- wurtzite AlN in P63mc, C on N's site next to Sc on Al's site, in its lowest form at each charge: HSE (remark: not checked against measurements) ΔE_f (q = 0) at a hydrostatic volume change ΔV/V_0 = -1.5% 204 meV, ΔE_f (q = 0) at a hydrostatic volume change ΔV/V_0 = +1.5% -199 meV, E_form(ε_biax = -2%) − E_form(ε_biax = 0), (001) plane, q = 0 607 meV, E_form(ε_biax = +2%) − E_form(ε_biax = 0), (001) plane, q = 0 -612 meV, ΔE_form (-1% strain, uniaxial stress ∥ [100], q = 0, most stable orientation) 107 meV, ΔE_form (+1% strain, uniaxial stress ∥ [100], q = 0, most stable orientation) -110 meV